Calculated properties

Crystal & Space group & System & Functional & Remark & Result \\
\hline
low-density a-InGaZnO4 (ρ = 5.53 g/cm³) & - & O atom (neighbours Ga at 1.84 Å (which has 4 O), Zn at 1.98 Å (4 O), In at 2.17 Å (5 O), Ga at 2.27 Å (5 O)), quenched sample no. 1, free of defects, convolved with a 1 eV broadening function, energies calibrated on the observed peak of ZnO & r2SCAN with half a core hole & such values missed their lab check; a learned potential made the glass & O K-edge absorption threshold (taken at a cross-section of 0.25 Mb) 532.37 eV; normalized first moment of the O K-edge XAS spectrum over 528–548 eV 539.29 eV; E_peak (O K-edge XAS, peak 1 of 3) 534.7 eV; O K-edge absorption peak energy (2nd of 3 peaks) 538.8 eV; energy of the 3rd of 3 absorption maxima at the oxygen K edge 542.7 eV \\
4H-silicon carbide & - & N on the C site next to F on the C site (N_{C}–F_{C}), 4H polytype, charge -1, spin 1/2, on the hexagonal site of C and the quasi-cubic site of C, about C1 symmetry, nucleus: Si with 3 C at 1.88 to 1.96 Å and 1 F at 2.01 Å, with the most spin & HSE06 & the isotropic part lacks core polarization & smallest-magnitude principal value of the ²⁹Si hyperfine tensor -324 MHz; middle principal silicon-29 HFC value by magnitude -327 MHz; largest-magnitude principal value of the ²⁹Si hyperfine tensor -412 MHz \\
bixbyite indium sesquioxide & - & missing In atom next to Zn on the In site (v_{In}–Zn_{In}), S = 1/2 center of charge -1 and roughly C1 symmetry, on one In site coordinated by 6 O at 2.18 Å on average and another by 6 O at 2.19 Å on average & PBEsol on HSE06 geometries & - & net spin magnetization summed over all In sites 0.00 electrons; net spin magnetization summed over all O sites 1.00 electrons; net spin magnetization summed over all Zn sites 0.00 electrons \\
reaction RuH2(CO)2(g) → RuH2(CO)(g) + CO(g) & - & - & ωB97M-V//ωB97X-D3(BJ) & not checked against measurements & bond cleavage energy at 0 K 1.59 eV \\
gaseous B2Br4 & - & name: diboron tetrabromide & ωB97X-D3(BJ) & - & partial charge per Br atom (Hirshfeld) -0.01 e; partial charge per B atom (Hirshfeld) 0.03 e \\
isolated neutral Si–Cs diatomic system & - & lowest-energy state found, zero impact parameter, as a function of c.m. collision energy & scalar-relativistic CCSD(T) & not checked against measurements & closest-approach distance at 1 eV 2.311 Å; closest-approach distance at 3 eV 2.068 Å; closest-approach distance at 10 eV 1.758 Å; closest-approach distance at 30 eV 1.463 Å; closest-approach distance at 100 eV 1.123 Å; closest-approach distance at 300 eV 0.822 Å \\
O diffusion along the Σ = 5 symmetrical [001] tilt boundary on the (310) plane in body-centred cubic Mo & - & - & r²SCAN & this method missed its lab check; the saddle lies below the minimum in this method, so it's no true barrier & activation energy difference relative to bulk diffusion, along the easiest direction 0.90 eV; ΔQ + E_seg for the direction of lowest activation energy, with ΔQ = Q_gb − Q_bulk -1.31 eV \\
amorphous multicomponent oxide with In, Ga and Zn cations in a mole ratio of 3:1:2 & - & In atom (bonded to 5 O; 3.93 Å from the defect) at an O vacancy (charge +2; the missing O was bonded to 2 In, 1 Ga and 1 Zn; nearest metals In at 2.1 Å, In at 2.3 Å, Ga at 2.4 Å, Zn at 2.9 Å and Ga at 3.3 Å) & r²SCAN & not checked against measurements; a learned potential made the glass; includes a lasting rearrangement of the glass; without the cell's charged background, about 0.2 eV higher per unit of positive charge; with the core hole its sign may differ & In 1s binding energy shift in the initial-state approximation, relative to the In mean in the pristine film -0.16 eV; initial-state In 1s core-level binding energy shift relative to the same atom in the defect-free structure -0.07 eV \\
orthorhombic HfGa & Pbcm, No. 57 & r2SCAN-optimized geometry, lattice parameters a > b > c & PBEsol + Boltzmann transport with a constant relaxation time & the same calculation in r2SCAN missed its lab check on Hall coefficients for a constant mean free path; so anisotropic that a polycrystal's value can lie far from the mean & normal Hall coefficient at 295 K (low field along a, negative for n-type conduction) -6.39 ×10⁻¹⁰ m³/C; ordinary Hall effect (OHE) coefficient in a weak b-axis magnetic field at 295 K (negative for electrons) 2.20 ×10⁻¹⁰ m³/C; 295 K low-field ordinary Hall coefficient (B along c, electrons negative, holes positive) -3.81 ×10⁻¹⁰ m³/C; low-field ordinary Hall constant at 295 K, averaged over field directions (positive if hole-like) -2.66 ×10⁻¹⁰ m³/C \\
isolated neutral Co–Zn diatomic system & - & lowest electronic state located, positive if the negative end points away from Zn & scalar-relativistic r2SCAN & - & μ at 0.6 Å separation -1.10 D; μ at 0.7 Å separation -1.69 D; μ at 0.8 Å separation -1.27 D; μ at 0.9 Å separation -1.13 D; μ at 1 Å separation -0.82 D; μ at 1.1 Å separation -0.77 D \\
a parallel bilayer of PtS2 on H-MoTe2 in AbA BcA stacking & - & sites lettered from the bottom, anions in capitals, strained to a common lattice & rev-vdW-DF2 with spin-orbit coupling & not checked against measurements & valence band maximum at the K point with respect to the top-surface vacuum level -5.460 eV; layer-resolved VBM weight (layer 1, numbered bottom to top) 100 %; layer-resolved VBM weight (layer 2, numbered bottom to top) 0.00 %; CBM energy at 0.73 of the distance from Γ to K, referenced to the top-surface vacuum level -4.774 eV; layer 1 contribution to the CBM (layers counted from the bottom) 16 %; layer 2 contribution to the CBM (layers counted from the bottom) 84 % \\
free-standing HfO2 slab (parent phase: tetragonal P42/nmc, orientation: (112), cation layers: 8) & - & Miller indices refer to a 3.6 × 3.6 × 5.2 Å cell, 2×1 supercell, clean surfaces & r2SCAN on r2SCAN+rVV10 geometries & not checked against measurements & energy of the parent bulk crystal relative to the bulk monoclinic (P21/c) phase 147.5 meV per cation \\